- CuMgZnAlS4 (I-4, no. 82): optB88-vdW direction-averaged hole mass m_h (harmonic mean) 0.955 m_0